Calculated properties

| compound | space group | case | method | lowest optical phonon frequency at Γ (imaginary shown as negative) [cm^-1] |
|---|---|---|---|---|
| Pt<sub>3</sub>PdHf<sub>2</sub> | P4mm | - | GGA-PBEsol | 70.08 |
| GaIn<sub>3</sub>N<sub>2</sub>As<sub>2</sub> | P3m1 | - | PET-MAD-S 1.6 (machine-learned potential) | 46.92 |
| 2H-niobium diselenide | - | - | rVV10 | 16.26 |
| A15 AuV<sub>3</sub> | - | with the lattice vectors of V<sub>3</sub>Ga | r²SCAN | 105.6 |
| InIrTiBa | F-43m | - | PET-OMat-S (machine-learned potential) | 56.80 |
| Ga<sub>2</sub>Sc | P6/mmm | - | HSE03 | 66.82 |
| BaNa<sub>4</sub>P<sub>2</sub> | R-3m | with the lattice vectors of Na<sub>4</sub>RaP<sub>2</sub> | HSE | 60.40 |
| VIn<sub>3</sub>Se<sub>4</sub> | I-43m | - | GGA-PBEsol | 28.19 |